Calculated properties

tetragonal ZrPt<sub>12</sub> in #139 by r2SCAN -> E<sub>form</sub> -0.13 eV/atom
orthorhombic Y<sub>4</sub>O<sub>3</sub>I<sub>4</sub> in #25 by rev-vdW-DF2 -> D<sub>calc</sub> 5.44 g/cm³, energy relative to competing phases -6 meV/atom
LiMg2GaTe4 in Pc by r²SCAN+rVV10 -> volume 31.4 A^3/atom
orthorhombic LaY<sub>2</sub>Ni<sub>2</sub>CuSi<sub>5</sub>S in #59 by r2SCAN -> bulk modulus K 113 GPa
TaW2Mo2 in I4/mmm, dilute Cu solute by r2SCAN -> enthalpy of dissolution per Cu atom 1.78 eV, solution enthalpy ΔH<sub>sol</sub> of Cu at the solid solubility limit 1.78 eV, misfit volume of Cu -4.7 Å3, change in heat of solution ΔH<sub>sol</sub> on going from the elemental reference to saturation 0.00 eV
cubic Cs<sub>2</sub>InAlF<sub>6</sub> in #225 by HSE06 -> computed min. direct gap 5.79 eV, computed band-gap energy (incl. SOC) 5.47 eV, D<sub>calc</sub> 4.60 g/cm³, energy relative to competing phases 45 meV/atom
orthorhombic Pb<sub>2</sub>UO<sub>5</sub> in #71 by HSE06+D3 -> volume 16.0 A^3/atom
trigonal Ti<sub>5</sub>Nb<sub>4</sub>Pt<sub>6</sub>B<sub>18</sub> in #164 by r2SCAN -> D<sub>calc</sub> 9.69 g/cm³, energy relative to competing phases 65 meV/atom, atomization energy per atom 6.69 eV/atom
cubic Co<sub>4</sub>Be<sub>3</sub>Ge in #229 by r2SCAN -> D<sub>calc</sub> 7.46 g/cm³, energy relative to competing phases 17 meV/atom, atomization energy per atom 4.44 eV/atom, density of states at the Fermi level 0.33 per eV per atom
trigonal Si<sub>2</sub>O(BO<sub>3</sub>)<sub>2</sub>(10-10) in #150 by r2SCAN -> surface energy 0.47 J/m2
monoclinic PdRuTe<sub>4</sub>(001) in #14 by r²SCAN+rVV10 -> surface energy 0.66 J/m2
monoclinic Sc<sub>4</sub>Hf<sub>2</sub>N<sub>5</sub> in #12 by r2SCAN -> volume 12.6 A^3/atom